Computed values

tetragonal Al₂AsCuSe₂ (I4̄m2) by HSE06 → birefringence at 248 nm from the HSE06 band structure 0.022, refractive index n at 248 nm from the HSE06 band structure 3.48
tetragonal AgInMg₂Te₄ (I4̄2m) by HSE06 → birefringence at 248 nm from the HSE06 band structure 0.070, refractive index n at 248 nm from the HSE06 band structure 2.98
orthorhombic BiLiS₂ (Pnma) by HSE06 → birefringence at 248 nm from the HSE06 band structure 0.651, refractive index n at 248 nm from the HSE06 band structure 2.81